Calculated properties

strontium dibromide (space group Pnma), (201) surface by r2SCAN -> surface energy per unit area 0.17 J/m2
rhombohedral Bi2Se3 (space group R-3m), (0001) surface by r2SCAN+rVV10 -> surface energy per unit area 0.15 J/m2
Ti₉In₃O₂ (space group C2/m), (110) surface by r2SCAN -> surface energy per unit area 1.66 J/m2
CuAu-I-type platinum manganese, (102) surface by r2SCAN -> surface energy per unit area 2.07 J/m2
MnGeO4 (space group I41md), (100) surface by r2SCAN+U -> surface energy per unit area 1.15 J/m2
MoFe2Ga4 (space group I4/mmm), (211) surface by r2SCAN -> surface energy per unit area 1.57 J/m2
Ti₄MnInGaAl (space group Pmmm), (110) surface by r2SCAN -> surface energy per unit area 1.57 J/m2
VMnC (space group P21212), (212) surface by r2SCAN -> surface energy per unit area 2.50 J/m2
Nb₆VGe (space group Pm3̄), (211) surface by r2SCAN -> surface energy per unit area 2.33 J/m2
tetragonal pentamolybdenum trisilicide (space group I4/mcm), (411) surface by r2SCAN -> surface energy per unit area 2.58 J/m2
Na6Li5Cu3SnTe9 (space group C2221), (601) surface by r2SCAN (remark: may be polar) -> surface energy per unit area 0.34 J/m2
breithauptite (nickel monoantimonide) (space group P6₃/mmc), (101̄0) surface, no spin by r2SCAN -> surface energy per unit area 0.88 J/m2
Rh₂Te₆O₁₅ (space group R3̄), (43̄1̄1) surface by r2SCAN+rVV10 (remark: may be polar) -> surface energy per unit area 0.87 J/m2
MoReOs8 (space group Amm2), (051) surface by r2SCAN -> surface energy per unit area 3.47 J/m2
orthorhombic CoTe2 (space group Pnnm), (101) surface by r2SCAN+D4 -> surface energy per unit area 0.54 J/m2
AcVGe₃ (space group P6₃/mmc), (303̄1) surface by PBEsol -> surface energy per unit area 1.29 J/m2